{"compound": "4H-SiC", "space_group": "P63mc", "system": "interstitial H next to interstitial O, 4H polytype, charge 0, spin 1/2, about C1 symmetry, nucleus: O with 1 C at 1.41 Å and 2 Si at 1.73 to 1.87 Å, part of the defect, 1.87 Å from the atom with the most spin", "method": "HSE", "remark": "this charge is never the stable one", "isotropic ¹⁷O hyperfine coupling a [MHz]": -62.6, "axial ¹⁷O hyperfine coupling b (A∥ = a + 2b) [MHz]": -0.36, "quadrupole coupling eQVzz/h of ¹⁷O [MHz]": 9.63, "field-gradient asymmetry η": 0.54, "net spin on the atom (in its Voronoi cell) [electrons]": 0.012, "net s spin on the atom (in its PAW sphere) [electrons]": 0.006}
{"compound": "Rh", "space_group": "Fm-3m", "system": "B step (close-packed, with a triangular microfacet) on the (111) surface, unreconstructed, one layer high, from the vicinal (553) surface with terraces 10.0 Å wide", "method": "GGA-PBEsol", "remark": "the same calculation in r2SCAN+rVV10 missed its lab check", "step formation energy per period [meV]": 523, "step formation energy per length [meV/Å]": 196.0}
{"compound": "clean NiSi(010) (Pnma setting, b the shortest axis)", "system": "surface Si atom (bonded to 4 Ni and Si, and to N of the adsorbate; 0.1 Å above the adsorbate-free surface's top heavy atom) beside reacted SiH(NMe2)3 (split into C6H18N3Si (on Si) and H (on Ni)), coverage 0.89 per nm²", "method": "r2SCAN+rVV10", "remark": "the thin slab distorts; the surface is metastable, as it has a lower form; other products may be lower", "shortest bond length Si-Ni [Å]": 2.26, "longest bond length Si-Ni [Å]": 2.35, "bond length Si-Si [Å]": 2.56, "bond length Si-N (to the adsorbate) [Å]": 1.97}
{"compound": "HF on the (101) surface of α-cristobalite SiO2 carrying 4.9 NH2 groups per nm²", "system": "coverage 0.61 per nm², intact", "method": "r2SCAN+rVV10", "remark": "the surface is metastable, as it has a lower form", "deformation energy of the surface [eV]": 0.32, "deformation energy of the adsorbate [eV]": 0.21, "interaction energy of the deformed adsorbate and surface [eV]": -1.27, "nonlocal dispersion term of the adsorption energy [eV]": -0.06, "zero-point energy change on adsorption [eV]": 0.06, "highest harmonic wavenumber of the adsorbate [cm-1]": 2338}
{"compound": "the gas-phase ion-pair formation e⁻ + Se(SiMe3)Cl → Se(SiMe3)⁺ + Cl⁻ + e⁻", "method": "r2SCAN-D4//ωB97X-D3(BJ)", "remark": "not checked against measurements", "thermochemical threshold energy at 0 K [eV]": 7.45}
{"compound": "gas-phase reaction Si(OMe)3(OiPr) → Si(OH)(OMe)3 + propene", "method": "transition-state theory on ωB97M-V//PBE0-D3(BJ)", "remark": "not checked against measurements", "log10 of the high-pressure rate constant in s⁻¹ (200 °C)": -14.0, "log10 of the high-pressure rate constant in s⁻¹ (300 °C)": -9.1, "log10 of the high-pressure rate constant in s⁻¹ (400 °C)": -5.7}
{"compound": "gas-phase dissociative electron attachment e⁻ + YCl3(NHMe2) → YCl2(NHMe2) + Cl⁻", "method": "B2GP-PLYP-D3(BJ)//ωB97X-D3(BJ)", "remark": "not checked against measurements", "thermochemical threshold energy at 0 K [eV]": 2.26}
{"compound": "a single Mo adatom on Au(111)", "method": "transition-state theory on r2SCAN+rVV10", "remark": "this method missed its lab check on barriers; the prefactor is assumed, and may be tenfold off", "rate per path of exchange with a surface atom (25 °C) [s⁻¹]": 5.4, "rate per path of exchange with a surface atom (100 °C) [s⁻¹]": 1100, "rate per path of exchange with a surface atom (250 °C) [s⁻¹]": 480000, "rate per path of exchange with a surface atom (400 °C) [s⁻¹]": 1.4e+07}
{"compound": "aqueous equilibrium [AsO3(OH)]²⁻ ⇌ [AsO4]³⁻ + H⁺", "method": "r2SCAN-D4/SMD//B3LYP-D4 with no outer waters and a literature proton hydration energy", "remark": "the same calculation in ωB97M-V/SMD missed its lab check; the method's mean absolute error on like measurements is 4.0 log units", "pKa at 25 °C": 22.1}
{"compound": "gaseous nitrogen (N2)", "system": "N atom (bonded to N; one of 2 alike), isolated molecule", "method": "r2SCAN ΔSCF on r2SCAN+rVV10 geometries", "core-level N 1s binding energy (from the vacuum level, calibrated to one measured line) [eV]": 409.88, "core-level N 1s binding-energy shift (relative to N bonded to 3 H in gaseous NH3) [eV]": 4.36, "initial-state part of the N 1s shift (relative to N bonded to 3 H in gaseous NH3) [eV]": 3.33, "final-state (screening) part of the N 1s shift (relative to N bonded to 3 H in gaseous NH3) [eV]": 1.03}
{"compound": "the gas-phase dissociative ionization e⁻ + MoCl(OMe) → Mo(OMe) + Cl⁺ + 2 e⁻", "method": "ωB97M-V//ωB97X-D3(BJ)", "remark": "not checked against measurements", "thermochemical threshold energy at 0 K [eV]": 17.33}
{"compound": "a-HfO2 with an OH site density of 6.7 sites/nm²", "system": "bis(ethylcyclopentadienyl)ruthenium adsorbed on a full inhibitor layer of acetylacetone (enol) (bound by Hacac + OH* → C5H7O2* + H2O; 3.3 per nm²), 1.19 nm² cell", "method": "transition-state theory on optB88-vdW//r2SCAN+rVV10", "remark": "not checked against measurements; crowded by its periodic images; one patch of a glass that a learned potential made; with estimated vibrations", "Arrhenius activation energy of molecular desorption (250 °C) [eV]": 0.94, "log10 of the rate constant of molecular desorption in s⁻¹ (150 °C)": 7.0, "log10 of the rate constant of molecular desorption in s⁻¹ (250 °C)": 9.2, "log10 of the rate constant of molecular desorption in s⁻¹ (350 °C)": 10.6}
{"compound": "a-InGaO (In:Ga = 2:1)", "system": "O atom (bonded to 4 In; 2.59 Å from the defect) at interstitial H (charge -1; as H on metal; nearest metals In at 1.9 Å, In at 1.9 Å, Ga at 2.5 Å, Ga at 2.6 Å and In at 3.2 Å)", "method": "HSE06 on r2SCAN geometries", "remark": "such values missed their lab check; a learned potential made the glass; usually not the lowest form at this charge; includes a lasting rearrangement of the glass", "quadrupole coupling C_Q of ¹⁷O [MHz]": -1.97}
{"compound": "Pca2_1 ZrO2 (110) slab in vacuum (8 cation layers)", "system": "polar axis c, with 3 × (O replaced by 2 F) on each face per 37 Å² cell", "method": "r2SCAN+rVV10", "remark": "not checked against measurements; it may have no barrier to the lower form; only metastable", "change from the bulk in the spacing between cation layers 1 and 2 (counted from the face with the higher vacuum level) [%]": 10.8, "change from the bulk in the spacing between cation layers 2 and 3 (counted from the face with the higher vacuum level) [%]": -2.8, "change from the bulk in the spacing between cation layers 3 and 4 (counted from the face with the higher vacuum level) [%]": 5.9, "change from the bulk in the spacing between cation layers 4 and 5 (counted from the face with the higher vacuum level) [%]": -3.1, "change from the bulk in the spacing between cation layers 5 and 6 (counted from the face with the higher vacuum level) [%]": 4.0, "change from the bulk in the spacing between cation layers 6 and 7 (counted from the face with the higher vacuum level) [%]": -2.3}
{"compound": "clean (100) surface of TiN", "system": "reaction [C6H5S]* + Ru(tmm)(CO)3 → [C6H5S]Ru(tmm)(CO)2* + CO (Ru(tmm)(CO)3 = tricarbonyl(trimethylenemethane)ruthenium) at a full inhibitor layer of benzenethiol (bound by PhSH → C6H5S* + ½ H2; 2.8 per nm²), 1.78 nm² cell, gas at 10 Pa", "method": "transition-state theory on optB88-vdW//r2SCAN+rVV10", "remark": "not checked against measurements; a higher saddle may lie on the way; a spectator ligand has slipped on or left its metal; an unconfirmed saddle; its electronic state is in doubt; with estimated vibrations", "Arrhenius activation energy of the reaction from the adsorbed state (250 °C) [eV]": 1.37, "log10 of the rate constant of the reaction from the adsorbed state in s⁻¹ (250 °C)": -1.9}
{"compound": "Al2O3 (amorphous, 7.2 surface OH per nm²)", "system": "B atom (bonded to 3 F, and to O of the surface) of intact adsorbed BF3, coverage 0.90 per nm²", "method": "r2SCAN on r2SCAN+rVV10 geometries", "remark": "one small patch, and a learned potential made the glass; the surface is metastable, as it has a lower form; a bond of the surface opens", "Bader charge of B (ground state) [e]": 2.46, "Bader charge of B (with the core hole, counting its charge) [e]": 2.33, "adsorbate's gain of Bader electrons with the core hole (which overstates the charge transfer)": 0.40}
{"compound": "gaseous SnF4(thf)", "system": "name: tetrafluoro(tetrahydrofuran)tin", "method": "ωB97X-D3(BJ)", "zero-point energy [eV]": 3.504}
{"compound": "acetylacetone (enol) adsorbed on bare Si(100), with buckled dimers (p(2×2))", "system": "coverage 0.85 per nm², intact", "method": "RPBE-D3//r2SCAN+rVV10", "remark": "the same calculation in r2SCAN+rVV10 missed its lab check; at best metastable, as a reacted form is lower in r2SCAN+rVV10", "adsorption energy (negative if bound) [eV]": -1.89}
{"compound": "AlN(0001) with NH2 on three of every four top Al atoms and NH3 on the fourth, with adsorbed AlCl3", "system": "coverage 1.00 per nm², intact", "method": "ωB97M-V//r2SCAN+rVV10", "remark": "not checked against measurements; the slab has an unscreened polarization field; counts from the monomer, though the vapour can be largely dimers", "adsorption energy (negative if bound) [eV]": -2.52}
{"compound": "Ru(CH3CH) adsorbed on Ru(10-15)", "method": "rev-vdW-DF2", "shortest bond from adsorbate Ru to surface Ru [Å]": 2.47, "shortest bond from adsorbate C to surface Ru [Å]": 2.11, "shortest bond from adsorbate H to surface Ru [Å]": 1.86, "Ru-C bond length within the adsorbate [Å]": 2.05, "longest C-H bond length within the adsorbate [Å]": 1.20, "C-C bond length within the adsorbate [Å]": 1.52}
{"compound": "elementary step CNH2* + * → CNH* + H* on Mo(110)", "method": "rev-vdW-DF2", "remark": "this method missed its lab check", "activation barrier from the adsorbed reactant [eV]": 1.12}
{"compound": "dissociative electron ionisation of an isolated RuF2(OH) molecule into RuF2⁺, neutral OH and 2 outgoing electrons", "method": "r2SCAN-D4//ωB97X-D3(BJ)", "remark": "not checked against measurements", "thermochemical threshold energy at 0 K [eV]": 12.89}
{"compound": "gaseous SnEt2Cl⁻", "system": "singlet, anion of: chlorodiethyltin", "method": "ωB97X-D3(BJ)", "Hirshfeld charge on the Sn atom [e]": 0.03, "Hirshfeld charge on each ethyl ligand [e]": -0.32, "Hirshfeld charge on the Cl atom [e]": -0.41}
{"compound": "acid dissociation [FeF(H2O)5]⁺ ⇌ [FeF(OH)(H2O)4] + H⁺ in water", "method": "ωB97M-V/SMD//B3LYP-D4 with 12 explicit outer waters", "remark": "this method missed its lab check; the method's mean absolute error on like measurements is 1.6 log units", "pKa at 25 °C": 10.3, "standard Gibbs energy of reaction at 25 °C [kJ/mol]": 58.7}
{"compound": "the reaction CF3C(O)CC(O)CF(O)O* → CF3C(O)CC(O)CFO* + O* on Cu(111)", "method": "RPBE//rev-vdW-DF2", "activation barrier from the adsorbed reactant [eV]": 0.09}
{"compound": "gaseous MoI3", "system": "name: molybdenum triiodide", "method": "CCSD(T)//ωB97X-D3(BJ)", "remark": "not checked against measurements; probably a little low, as the bonds to iodine come out too short", "vertical electron affinity [eV]": 2.39, "anion vertical detachment energy [eV]": 3.20}
{"compound": "amorphous AlOF", "system": "ligand transfer F* + SiCl4 → Cl* + SiFCl3, which hands Cl to a top Al atom (originally bonded to 4 F and 2 O), 1.39 nm² cell", "method": "ωB97M-V//r2SCAN+rVV10", "remark": "r2SCAN+rVV10 missed its lab check on barriers; a lower path may exist; one site of one small amorphous model; the starting site has a lower form", "activation barrier (from the adsorbed state) [eV]": 1.20, "transition-state energy (relative to the separated reactants) [eV]": 0.65, "reverse barrier (from the adsorbed products) [eV]": 1.62, "overall barrier (largest rise from any state to a later one, desorption included) [eV]": 1.20}
{"compound": "cleavage of iodine from surface-bound SiCl2I, with SiCl2 and I both staying adsorbed, on tetragonal WSi2(112) terminated by silicon", "method": "optB88-vdW//rev-vdW-DF2", "remark": "not checked against measurements", "reaction energy (each species adsorbed separately) [eV]": -0.41}
{"compound": "the gas-phase reaction BH2(SMe) → BH + MeSH", "method": "transition-state theory on ωB97M-V//PBE0-D3(BJ)", "remark": "not checked against measurements; the saddle lies below the separated products; the program warned about an electronic state", "log10 of the high-pressure rate constant in s⁻¹ (200 °C)": -32.4, "log10 of the high-pressure rate constant in s⁻¹ (300 °C)": -24.4, "log10 of the high-pressure rate constant in s⁻¹ (400 °C)": -18.7}
{"compound": "Re adatom on free-standing 1H-MoS2 monolayer with a MoS_3 vacancy cut from the upper face, one Mo removed with three of its S neighbours", "method": "r2SCAN+rVV10", "remark": "not checked against measurements; the atom falls into the opening, which then holds it; a hop in from further out wasn't calculated; leaving the opening costs more", "barrier to pass through the sheet from where it lands (from above) [eV]": 0.00, "barrier to pass through the sheet from where it lands (from below) [eV]": 0.00}
{"compound": "heavily tin-doped 3C-SiC (F-43m) with 0.926% carbon-site substitution (4.5×10²⁰ cm⁻³)", "system": "periodic array of neutral dopants, at the undoped r2SCAN lattice, no spin-orbit coupling", "method": "TASK on r2SCAN geometries", "remark": "not checked against measurements", "theoretical mean energy of the Sn p level in the gap (above the valence band edge) [eV]": 0.83, "theoretical bottom of the Sn p level in the gap (above the valence band edge) [eV]": 0.77, "theoretical top of the Sn p level in the gap (above the valence band edge) [eV]": 0.89, "filling of the Sn p level in the gap [%]": 100, "share on Sn of the Sn p level in the gap [%]": 32}
{"compound": "wurtzite AlN with Zn on 16.7% of the cation sites and Hf on 16.7% of the cation sites", "system": "(0001) film at -2% biaxial strain, one quasi-random Al32Zn8Hf8N48 cell", "method": "r2SCAN+rVV10", "remark": "not checked against measurements", "longitudinal sound speed along c at open circuit [km/s]": 7.87}